DFT results

amorphous SiO₂ surface with an OH density of 4.1 nm⁻², etch step (*O)3Si(OH) + HCl(g) → (*O)2SiCl(OH) + *OH (HCl breaking the Si-O back bond), Si site with initial Si–O bond lengths of 1.59, 1.61, 1.64 and 1.65 Å, cell area 1.45 nm² by ωB97M-V//r2SCAN+rVV10 with a CCSD(T) cluster correction (remark: r2SCAN+rVV10 missed its lab check on barriers; one patch of a glass that a learned potential made; one site of one small amorphous model; the surface is metastable, as it has a lower form) → activation barrier (from the adsorbed state) 1.33 eV, transition-state energy (relative to the separated reactants) 0.94 eV, reverse barrier 0.31 eV